DFT results

Al5PAs4 (I-4, no. 82); GFN1-xTB (tight binding); bulk modulus B: 68 GPa
Al2GaBN4 (I-4, no. 82), -3% biaxial strain in the (001) plane, other dimensions held; DFT-r2SCAN; energy relative to the unstrained structure: 31.08 meV atom⁻¹; mean in-plane stress (negative in compression): -18.43 GPa
Hg2ZnSeTe2 (P3m1, no. 156); PET-OMat-S (machine-learned potential) (remark: without LO-TO splitting); ω_max(Γ): 172 cm-1
Al2IrRu3Ta2 (P4mm, no. 99); DFT-PBEsol (remark: without LO-TO splitting); ω_max(Γ): 358 cm-1
SnAgLi2 (Fm-3m, no. 225), on the lattice of Rh2AgSn; DFT-PBEsol; mean free path le of conduction electrons at 300 K: 7.902 nm
Na2CsRbSeS (Imm2, no. 44); DFT-HSE06 (remark: without LO-TO splitting); ω_max(Γ): 214 cm-1
AgCr2BiBr8 (I422); EV93 (remark: not the ground state); maximum site-projected spin moment: 3.704 μ_B
ScIn3Se6 (R3); DFT-PBEsol (remark: doubtful); static dielectric constant: 26.1